DFT results

ZrHfSr2S5O (Cm) by LDA => electron effective mass m* 0.32 m0
Hf3S4Se2 (Cm), sheet, layer number N = 1 by PBE (remark: doubtful) => electron effective mass m* 0.38 m0
Zn3CdMgS5 (R3m) by PBE => electron effective mass m* 0.18 m0
NbTaNa2O6 (C2) by PBE (remark: doubtful) => electron effective mass m* 2.51 m0
SnSi2GeO8 (P-1) by LDA => electron effective mass m* 0.32 m0
InGaSSe (Cm) by PBE+D3(BJ) => electron effective mass m* 0.13 m0
ZrHfS2Se2, sheet by PBE => electron effective mass m* 0.41 m0
SnZrHf2O8 (I-42m) by PBE => electron effective mass m* 0.86 m0
Y2LuScO6 (R3) by PBEsol => electron effective mass m* 0.59 m0
NbTaLiNaO6 (R3) by PBEsol => electron effective mass m* 1.16 m0
Zn2MgCdO4 (Pm) by r2SCAN => electron effective mass m* 0.22 m0
Sn2SiGe3N8 (Pm) by revPBE => electron effective mass m* 0.24 m0
Pb3STe2 (I4/mmm) by GLLB-SC => electron effective mass m* 0.19 m0
MoWSe3Te (C2/m), sheet, layer number N = 1 by r²SCAN+D3(BJ) => electron effective mass m* 0.47 m0
scandium orthoaluminate (ScAlO3) (R-3) by PBE => electron effective mass m* 2.46 m0
PbGe2Si3C6 (P31m) by LAK => electron effective mass m* 0.45 m0